Simulation summary

compound & system & theory & remark & result \\
\hline
Si(100)-(2×1), with one H on each dimer atom & etch step (*Si)2(*SiH)GeF + HF(g) → (*Si)2GeF2 + *SiH2 (HF breaking the Ge-Si dimer bond; Ge in place of the reacting Si atom), 1.18 nm² cell & rev-vdW-DF2//r²SCAN+rVV10 & r2SCAN+rVV10 missed its lab check on barriers & activation barrier (from the adsorbed state) 1.44 eV; transition-state energy (relative to the separated reactants) 1.02 eV; reverse barrier 1.63 eV \\
SiO2 (amorphous, dried, strained exposed Si, 1.4 free OH/nm²) & reaction O-H* + SiHCl3 → O-SiHCl2* + HCl, 1.45 nm² periodic slab model & HSE06-D3(BJ)//r²SCAN+rVV10 & r2SCAN+rVV10 missed its lab check on barriers; a higher saddle may lie on the way; one patch of a glass that a learned potential made; the slab has a lower form & activation barrier (from the adsorbed state) 0.94 eV; transition-state energy (relative to the separated reactants) 0.22 eV \\
a-Al2O3 with 7.2 F/nm² & reaction aniline → NHPh* + H* (by N-H scission), 1.11 nm² periodic slab model & rev-vdW-DF2//r²SCAN+rVV10 & r2SCAN+rVV10 missed its lab check on barriers; includes a rearrangement of the surface; one patch of a glass that a learned potential made; the slab has a lower form & activation barrier (from the adsorbed state) 1.79 eV \\
β-Si3N4(0001) with 6.0 NH2 and 6.0 NH per nm² & reaction N-SiH2(NEt2)* + N → N-SiH(NEt2)* + NH (hydrogen abstraction by a radical; following N-H* + SiH2(NEt2)2 → N-SiH2(NEt2)* + HNEt2; the grafted Si is bonded to one NH of the surface), 1.50 nm² cell & RPBE//r²SCAN+rVV10 & not checked against measurements & activation barrier (from the adsorbed state) 0.08 eV; transition-state energy (relative to the separated reactants) 0.16 eV; reverse barrier (from the adsorbed products) 0.23 eV; overall barrier (largest rise from any state to a later one, desorption included) 0.16 eV \\
glassy Hf2Si2O5N2 & reaction Si-O + H2O → Si-OH + H-O of one molecule with one Si-O bond, bond with the minimum transition-state energy among those sampled & r²SCAN+rVV10 & barely checked against measurements; a learned potential made the glass; probably about 0.2 eV too low, to judge by coupled cluster on molecules; the search is unsure in glasses with a metal; the attacked bond doesn't fully break; includes the molecule's move from another atom, where it may react more easily & activation barrier (from the molecule's lowest state beside the bond) 0.68 eV \\
clean (110) facet of Mo & reaction HfCl4 → HfCl3* + Cl*, 1.12 nm² periodic slab model & r²SCAN+rVV10 & this method missed its lab check on barriers; an unconfirmed saddle & activation barrier (from the adsorbed state) 0.05 eV; transition-state energy (relative to the separated reactants) -3.18 eV \\
stepped Si(001)-(2×1) with nonrebonded SB steps, H-terminated except at the reaction site & reaction CH3* + H* → CH4(g) (recombinative desorption) at two neighbouring atoms of a step's edge (Si-CH3 and Ge-H), 4.73 nm² simulation cell & RPBE//r²SCAN+rVV10 & r2SCAN+rVV10 missed its lab check on barriers; a spin crossing wasn't calculated; a state with two lone dangling bonds may have a lower, spin-polarized form & activation barrier 2.56 eV \\
fluorinated beta-Ga2O3(010), 11.6 F/nm² & ligand transfer F* + AlH(CH3)2 → H* + AlF(CH3)2, which hands H to a top Ga atom (originally bonded to 3 F and 2 O), in-plane supercell area: 1.37 nm2 & RPBE//r²SCAN+rVV10 & r2SCAN+rVV10 missed its lab check on barriers; a lower path may exist; the surface is metastable, as it has a lower form & activation barrier (from the adsorbed state) 0.38 eV; transition-state energy (relative to the separated reactants) -1.18 eV; reverse barrier (from the adsorbed products) -0.10 eV; overall barrier (largest rise from any state to a later one, desorption included) 0.48 eV \\
otherwise H-terminated GaN(0001) & reaction H2(g) + CH3* → H* + CH4(g) (exchange with a surface group; the molecule's H atom bonds to the surface group's C atom, and the rest of the molecule stays on the surface) at a surface Ga atom, three-quarters of the surface atoms H-terminated, an adjacent Ga among them, A = 1.05 nm² per cell & RPBE//r²SCAN+rVV10 & not checked against measurements & activation barrier (from the adsorbed state) 0.99 eV; transition-state energy (relative to the separated reactants) 1.05 eV; reverse barrier (from the adsorbed products) 1.25 eV; overall barrier (largest rise from any state to a later one, desorption included) 1.05 eV \\
hydroxylated monoclinic ZrO2(-111), with 4.5 bridging OH per nm² & reaction O-H* + Mo(NtBu)2(NMe2)2 → O-Mo(NtBu)(NHtBu)(NMe2)2* (Mo(NtBu)2(NMe2)2 = bis(tert-butylimido)bis(dimethylamido)molybdenum), 1.33 nm² cell & ωB97M-V//r²SCAN+rVV10 & r2SCAN+rVV10 missed its lab check on barriers; includes a rearrangement of the surface & activation barrier (from the adsorbed state) 0.47 eV \\
hydroxylated monoclinic HfO2(001), with 7.6 bridging OH per nm² & reaction O-H* + (O)2Hf(NMe2)2* → (O)3Hf(NMe2)* + HNMe2 (later ligand exchange; following O-H* + Hf(NMe2)4 → O-Hf(NMe2)3* + HNMe2 and then O-H* + O-Hf(NMe2)3* → (O)2Hf(NMe2)2* + HNMe2; the grafted Hf is bonded to three O of the surface), 1.06 nm² cell & rev-vdW-DF2//r²SCAN+rVV10 & r2SCAN+rVV10 missed its lab check on barriers; may be largely strain & activation barrier 0.60 eV; reverse barrier (from the adsorbed products) 1.13 eV; overall barrier (largest rise from any state to a later one, desorption included) 1.07 eV \\
Ru(0001) surface covered by disordered RuO2 with 3.8 OH/nm² (Ru native-oxide model) & reaction Hf(NMe2)4 → C8H23HfN4* + H* (by C-H scission; Hf(NMe2)4 = tetrakis(dimethylamido)hafnium), 1.57 nm² periodic slab model & RPBE//r²SCAN+rVV10 & r2SCAN+rVV10 missed its lab check on barriers; a structure isn't fully relaxed; includes a change of the surface's moments; includes a rearrangement of the surface; its electronic state is in doubt; one patch of a glass that a learned potential made & activation barrier (from the adsorbed state) 1.53 eV \\
clean Si(001)-(2×1) surface & reaction BH3(g) → BH2* + H* (dissociative adsorption; BH2 goes to the Sb atom and H to the Si atom) at the two atoms of one dimer (bare Si and bare Sb), 2.36 nm² simulation cell & rev-vdW-DF2//r²SCAN+rVV10 & r2SCAN+rVV10 missed its lab check on barriers; a higher saddle may lie on the way; the adsorbed state is at another site & activation barrier (from the adsorbed state) 1.40 eV \\
4H-SiC(0001), with one H on each top Si atom & reaction Si-H* + MoOCl4 → Si-(MoOCl4·H)*, 0.98 nm² cell & r²SCAN+rVV10 & this method missed its lab check on barriers; an electron probably moves on adsorption; on the hexagonally stacked one of this polytype's two terraces & activation barrier (from the adsorbed state) 1.62 eV \\
amorphous MoO3 with 4.1 OH per nm² (a model of molybdenum's native oxide) & reaction O-H* + Hf(NO3)4 → O-Hf(NO3)3* + HNO3, 1.46 nm² cell & ωB97M-V//r²SCAN+rVV10 & r2SCAN+rVV10 missed its lab check on barriers; one patch of a glass that a learned potential made & activation barrier (from the adsorbed state) 0.79 eV; transition-state energy (relative to the separated reactants) -0.32 eV \\
clean MgO(100) surface & etch step NF3(g) → F (on 1 Mg) + NF2 (on 3 Mg and 1 O) (NF3 breaking its N-F bond), lateral cell size: 1.41 nm² & r²SCAN+rVV10 & not checked against measurements & activation barrier (from the adsorbed state) 1.01 eV; transition-state energy (relative to the separated reactants) 0.66 eV; reverse barrier 1.53 eV; overall barrier (largest rise from any state to a later one) 1.01 eV \\